First-principles data

Formula & Space group & Functional & Remark & Formation energy referenced to the Amm2 phases of TiV2WSi2 and TiV2MoSi2 [meV/atom] \\
\hline
Ti2V4MoWSi4 & Cm & AM05 & doubtful: it includes the strain energy of another functional's geometry & 0.152 \\